| crystal | space group | functional | result |
|---|---|---|---|
| ordered Hf<sub>0.875</sub>Zr<sub>0.125</sub>O<sub>2</sub> | I-4m2 | r²SCAN | self-trapped hole (STH) level above E<sub>v</sub> 2.55 eV; stabilisation energy of the self-trapped hole relative to the delocalised hole 0.87 eV |
| Li<sub>3</sub>Zn(CO<sub>3</sub>)(PO<sub>4</sub>) | P2<sub>1</sub> | r²SCAN | self-trapped hole (STH) level above E<sub>v</sub> 2.41 eV; stabilisation energy of the self-trapped hole relative to the delocalised hole 0.787 eV |
| ErCuW<sub>2</sub>O<sub>8</sub> | P-1 | r²SCAN | self-trapped hole (STH) level above E<sub>v</sub> 0.63 eV; stabilisation energy of the self-trapped hole relative to the delocalised hole 0.24 eV |
| SrCu<sub>2</sub>O<sub>2</sub> | I4<sub>1</sub>/amd | r2SCAN+rVV10 | self-trapped hole (STH) level above E<sub>v</sub> 0.42 eV; stabilisation energy of the self-trapped hole relative to the delocalised hole 0.057 eV |
| Sr<sub>2</sub>Ta<sub>2</sub>O<sub>7</sub> | Cmc2<sub>1</sub> | r2SCAN+rVV10 | self-trapped hole (STH) level above E<sub>v</sub> 2.56 eV; stabilisation energy of the self-trapped hole relative to the delocalised hole 1.05 eV; energy level above the VBM of a hole self-trapped on O 2.56 eV |
| CaY2S4 | Pnma | r²SCAN | self-trapped hole (STH) level above E<sub>v</sub> 0.58 eV; stabilisation energy of the self-trapped hole relative to the delocalised hole 0.02 eV |
| C<sub>3</sub>O<sub>2</sub>S<sub>2</sub>F<sub>4</sub> | P2<sub>1</sub>/c | r2SCAN+rVV10 | self-trapped hole (STH) level above E<sub>v</sub> 1.32 eV; stabilisation energy of the self-trapped hole relative to the delocalised hole 0.537 eV |
| SrTe<sub>3</sub>O<sub>8</sub> | P4<sub>2</sub>/m | r²SCAN | self-trapped hole (STH) level above E<sub>v</sub> 1.34 eV; stabilisation energy of the self-trapped hole relative to the delocalised hole 0.48 eV |
| Hf(CN<sub>2</sub>)<sub>2</sub> | Pbcn | r²SCAN | self-trapped hole (STH) level above E<sub>v</sub> 1.14 eV; stabilisation energy of the self-trapped hole relative to the delocalised hole 0.23 eV |
| Ba<sub>3</sub>V<sub>2</sub>O<sub>8</sub> | R-3m | r2SCAN+rVV10 | self-trapped hole (STH) level above E<sub>v</sub> 1.86 eV; stabilisation energy of the self-trapped hole relative to the delocalised hole 0.645 eV |
| BaNdGaO<sub>4</sub> | P2<sub>1</sub>2<sub>1</sub>2<sub>1</sub> | r²SCAN | self-trapped hole (STH) level above E<sub>v</sub> 2.03 eV; stabilisation energy of the self-trapped hole relative to the delocalised hole 0.595 eV |
| Cs<sub>2</sub>S<sub>2</sub> | Immm | r2SCAN+rVV10 | self-trapped hole (STH) level above E<sub>v</sub> 0.81 eV; stabilisation energy of the self-trapped hole relative to the delocalised hole 0.225 eV |
| LiSb<sub>3</sub>O<sub>8</sub> | P2<sub>1</sub>/c | r²SCAN | self-trapped hole (STH) level above E<sub>v</sub> 1.32 eV; stabilisation energy of the self-trapped hole relative to the delocalised hole 0.30 eV; energy level above the VBM of a hole self-trapped on O 1.32 eV |
| Ba<sub>2</sub>Ga<sub>6</sub>O<sub>11</sub> | Pnnm | r²SCAN | self-trapped hole (STH) level above E<sub>v</sub> 2.19 eV; stabilisation energy of the self-trapped hole relative to the delocalised hole 0.989 eV |
| LaP<sub>3</sub>O<sub>9</sub> | C222<sub>1</sub> | r²SCAN | self-trapped hole (STH) level above E<sub>v</sub> 2.71 eV; stabilisation energy of the self-trapped hole relative to the delocalised hole 1.079 eV |
| C<sub>2</sub>SO<sub>4</sub>F<sub>4</sub> | P2<sub>1</sub>/c | r2SCAN+rVV10 | self-trapped hole (STH) level above E<sub>v</sub> 2.57 eV; stabilisation energy of the self-trapped hole relative to the delocalised hole 1.206 eV |
| orthorhombic KSCN | - | r²SCAN | self-trapped hole (STH) level above E<sub>v</sub> 0.96 eV; stabilisation energy of the self-trapped hole relative to the delocalised hole 0.30 eV |
| Ca<sub>2</sub>CdS<sub>3</sub> | Fdd2 | r²SCAN | self-trapped hole (STH) level above E<sub>v</sub> 1.02 eV; stabilisation energy of the self-trapped hole relative to the delocalised hole 0.31 eV |
| Mg<sub>2</sub>ZnS<sub>3</sub> | Cc | r²SCAN | self-trapped hole (STH) level above E<sub>v</sub> 1.16 eV; stabilisation energy of the self-trapped hole relative to the delocalised hole 0.01 eV |
| Ag<sub>2</sub>BeSiO<sub>4</sub> | Pca2<sub>1</sub> | r²SCAN | self-trapped hole (STH) level above E<sub>v</sub> 1.87 eV; stabilisation energy of the self-trapped hole relative to the delocalised hole 0.77 eV |
| Ba<sub>3</sub>SnO<sub>4</sub> | Pmn2<sub>1</sub> | r²SCAN | self-trapped hole (STH) level above E<sub>v</sub> 1.72 eV; stabilisation energy of the self-trapped hole relative to the delocalised hole 0.538 eV |
| BaZnOSe | P63mc | r²SCAN | self-trapped hole (STH) level above E<sub>v</sub> 0.49 eV; stabilisation energy of the self-trapped hole relative to the delocalised hole 0.09 eV |
| Ba<sub>2</sub>LaBiO<sub>6</sub> | C2/m | r²SCAN | self-trapped hole (STH) level above E<sub>v</sub> 1.76 eV; stabilisation energy of the self-trapped hole relative to the delocalised hole 0.557 eV |
| K<sub>2</sub>Pt(CN)<sub>6</sub> | P-31m | r2SCAN+rVV10 | self-trapped hole (STH) level above E<sub>v</sub> 0.84 eV; stabilisation energy of the self-trapped hole relative to the delocalised hole 0.31 eV |